MACE-MPA-0 (machine-learned potential) gives hexagonal Ge<sub>3</sub>Sn (No. 186) a wavenumber of the lowest-lying optical phonon at the Brillouin zone centre (negative if imaginary) of 42.50 1/cm.

PET-MAD-S 1.6 (machine-learned potential) gives Cu3PAs (Pmm2) a wavenumber of the lowest-lying optical phonon at the Brillouin zone centre (negative if imaginary) of 90.38 1/cm.